First-principles data

Task: estimate the RPBE on rescaled r2SCAN geometries result for a free-standing wire, 0.94 nm across and running along [111], of TiN in No. 225 (periodic Ti27N27 cell of 54 atoms, current parallel to the wire, at 300 K) (remark: not checked against measurements; functionals differ widely on its moments; the k-mesh may miscount a channel).
Answer: ballistic Landauer conductance 2.58 G₀, ballistic conductance normalised to cross-sectional area 0.280 ×10¹⁵ S/m², specific ballistic conductance (G/A) divided by its bulk value 0.217, σ/σ_bulk in the constant relaxation time approximation with τ = τ_bulk 0.0512 and percentage of ballistic conductance carried by majority-spin electrons 45 %

Task: estimate the DFT-r2SCAN result for S at the coincidence interface of Cu(111) with Al-terminated wurtzite AlN(0001) (substituting for Cu 1.3 Å from the interface plane, one solute atom per 0.72 nm², matched at 13:9 surface cells, rotated by 13.9°, AlN strained by -2.2% and -2.2%) (remark: not checked against measurements; an idealized interface, with no sites tried inside the AlN).
Answer: ΔE_seg (bulk Cu substitutional reference, negative = exothermic segregation) -1.38 eV

Task: estimate the DFT-HSE06 result for PdCu4 in No. 84 (r2SCAN-optimized geometry).
Answer: Fermi velocity averaged over the Fermi surface 10.5 ×10⁵ m/s

Task: estimate the DFT-r2SCAN result for single hydrogen atom at an oxygen vacancy site in amorphous In-Ga-Zn oxide, cation ratio In:Ga:Zn = 1:1:2 (q = +1, H–Zn = 1.65 Å, H–In = 2.10 Å, nearest O at 2.63 Å from H) (remark: a learned potential made the glass; this method's wavenumbers just missed their lab check).
Answer: highest H vibrational frequency in the harmonic approximation 1433 cm⁻¹ and q_Bader(H) -0.42 e

Task: estimate the RPBE result for P at a substitutional site in 3C-Ag (remark: the same calculation in PBEsol missed its lab check).
Answer: elastic dipole P, with Pij = P δij (positive for expansion of the host) -1.4 eV

Task: estimate the LAK result for La3Pd4 in No. 148 (r2SCAN-optimized geometry).
Answer: (ρ₀λ)_a, constant mean free path 33.2 ×10⁻¹⁶ Ω m², resistivity–mean free path product for transport along c, constant-λ approximation 16.8 ×10⁻¹⁶ Ω m² and constant-mean-free-path ρλ (harmonic mean over the three principal axes) 25.1 ×10⁻¹⁶ Ω m²

Task: estimate the DD-PBE0 result for hydrogen interstitial (H_i) in a-In-Ga-Zn-O with In:Ga:Zn = 1:1:4 (independent structural model 5 with 156 atoms) (remark: a learned potential made the glass; not checked against measurements).
Answer: (+1/-1) CTL below the CBM (minimum-energy site for each charge, hydridic H only at -1) -0.40 eV and (+1/-1) charge transition level below the conduction band minimum, between the most stable site of each charge state -0.18 eV

Task: estimate the r2SCAN-D4//PBE0-D3(BJ) result for the gas-phase reaction Ti(nBu)Cl3 → TiHCl3 + C4H8 (C4H8: 1-butene) (remark: not checked against measurements; the saddle lies below the separated products).
Answer: one-step enthalpy of the transition state relative to the reactants at 298 K 127.3 kJ/mol

Task: estimate the ωB97M-V/SMD//B3LYP-D4 with 12 explicit outer waters result for the aqueous [Al(C2H3O2)2(H2O)4]⁺ ion (octahedral, singlet, ligand bound by 2 carboxyl O; ligand, in any protonation state: acetate).
Answer: total IAO charge on the outer water molecules 0.37 e

Task: estimate the transition-state theory on HSE06-D3(BJ)//r2SCAN+rVV10 result for PH3 adsorbed on H/Si(110) (1 H on each first-layer Si) (supercell area of 1.25 nm²) (remark: not checked against measurements).
Answer: log10 of the rate coefficient for molecular desorption in s⁻¹ at 150 °C 12.2, log10 of the rate coefficient for molecular desorption in s⁻¹ at 250 °C 12.5, log10 of the rate coefficient for molecular desorption in s⁻¹ at 350 °C 12.6 and log10 of the rate coefficient for molecular desorption in s⁻¹ at 450 °C 12.7

Task: estimate the DFT-HSE06 result for LiPdAl2 in No. 225 (r2SCAN-optimized geometry).
Answer: Fermi velocity averaged over the Fermi surface 12.9 ×10⁵ m/s

Q: What does PBE0-D3(BJ)//ωB97X-D3(BJ) give for gaseous Sr(OH) (name: hydroxostrontium) (remark: not checked against measurements)?
A: The vertical ionization potential is 5.20 eV, the adiabatic ionisation energy is 5.10 eV, the electron affinity (vertical) is 0.72 eV, the electron affinity (adiabatic) is 0.74 eV and the anion vertical electron detachment energy (VEDE) is 0.77 eV.